Calculated properties

Rh5IrSe8 (space group P2/m), (100) surface | r2SCAN | γ$_{surf}$: 0.61 J/m^2
hexagonal Sn$_{2}$Ir$_{2}$Sb (space group P6$_{3}$/mmc) | r2SCAN | density ρ: 11.91 g/cm^3 | ΔE vs. competing phases: 65 meV per atom | cohesive energy: 4.88 eV per atom | DOS at the Fermi level: 0.29 per eV per atom
monoclinic RuCoP$_{2}$ (space group P2$_{1}$), (11$\bar{2}$) slab, NSP calculation | r2SCAN | γ$_{surf}$: 1.74 J/m^2
CoSc3O6 (space group R-3), (11-23) surface, no spin | r2SCAN (remark: may be polar) | γ$_{surf}$: 1.64 J/m^2
monoclinic InBrF$_{2}$ (space group Cc) | r2SCAN+rVV10 | enthalpy of formation: -2.14 eV per atom
Tl2MoO6 (space group P321) | r2SCAN | volume: 13.2 Å³ per atom
cubic V$_{4}$Si$_{3}$O$_{16}$ (space group I$\bar{4}$3d) | r2SCAN+U | enthalpy of formation: -2.57 eV per atom
tetragonal InLaLi$_{2}$Se$_{4}$ (space group I$\bar{4}$2m) | r2SCAN | volume: 24.2 Å³ per atom
CuAlZrSiN4 (space group Pc) | r2SCAN | enthalpy of formation: -1.17 eV per atom
orthorhombic ZnAg$_{2}$Ba$_{2}$O$_{2}$Se$_{2}$ (space group Cmce) | HSE06 | theoretical band gap: 2.02 eV
rhombohedral Al$_{2}$MgSe$_{4}$ (space group R$\bar{3}$m) | HSE06+D3 | theoretical band gap: 2.26 eV
orthorhombic SnO$_{2}$ (space group Pbca) | r2SCAN+rVV10 | theoretical minimum vertical gap between the valence and conduction bands: 2.07 eV; vs measured: SnO2 (P42/mnm): band gap 3.5 eV (n-type electrode)
Os4ZnSi3 (space group P4/mmm), interstitial H | r2SCAN | total magnetic moment of the cell with one extra H atom relative to the pristine cell: 0.00 μ_B
monoclinic InGeSiAs (space group Cc) | DD-r2SCANH with spin-orbit coupling | offset of the lowest direct gap above the band gap computed with DD-r²SCANH: 0.00 eV
monoclinic Nb$_{8}$La$_{3}$O$_{24}$ (space group C2/m), (42$\bar{1}$) slab | r2SCAN | electron work function: 4.58 eV
monoclinic SnBa$_{3}$Si$_{3}$Se (space group Cc) | r2SCAN+rVV10 | magnetic moment per atom: 0.00 μB/atom